{"formula": "P–O bond cleavage in PO(OH)2-OPO(OH)2 (a cluster model of phosphosilicate glass) by H3PO4 in aqueous solution", "case": "with 3 extra explicit water molecules and 1 M etchant, via an associative route other than the lowest route identified", "xc": "ωB97M-V/C-PCM//B3LYP-D4", "remark": "this method missed its lab check", "maximum Gibbs energy rise from the reactants or any minimum to a later transition state at 25 °C [kJ/mol]": 107.6}
{"formula": "the aqueous cleavage of the Si-O bond of Si(CH3)2-O in the ring Si(CH3)2O(SiH2O)2 (a cluster model of a low-k organosilicate) by HF2⁻", "case": "3 further explicit waters, etchant at 1 mol/L, associative path", "xc": "ωB97M-V/SMD//B3LYP-D4", "remark": "this method missed its lab check", "maximum Gibbs energy rise from the reactants or any minimum to a later transition state at 25 °C [kJ/mol]": 87.0, "log10 of the Eyring rate constant per bond (s⁻¹) at 25 °C and 1 M etchant": -2.5, "log_10 of the per-bond second-order Eyring rate constant (M⁻¹ s⁻¹) at 25 °C in the dilute limit": -2.5}